the reaction SiH3N(CH3)2* → N(CH3)2* + SiH3* on Si-terminated tetragonal MoSi2(112) precovered with 19.4 Mo per nm², 1.24 nm² cell; rev-vdW-DF2 (remark: the barrier may be too high, as the path starts above the reactants' lowest state; the surface itself rearranges; the layer rearranges into a higher form than its reference, and a lower one may exist); N-Si distance in the transition state (breaking bond) 2.28 Å; magnitude of the transition state's imaginary frequency (rigid slab) 249 cm-1; net Bader charge on the adsorbate in the transition state -1.00 e; zero-point correction to the forward barrier -0.09 eV